inward diffusion of O at the TiN(100) surface, 5.6 at./nm² of adsorbed O (4 per simulation cell), surface-to-subsurface migration of the weakest-bound atom between its most stable sites, final depth up to 2.15 Å, others as surface spectators by BEEF-vdW on rescaled rev-vdW-DF2 geometries (remark: not checked against measurements; metastable, as a structure with a displaced host atom lies lower; a lower route may have been missed) -> overall energy barrier without zero-point correction 2.75 eV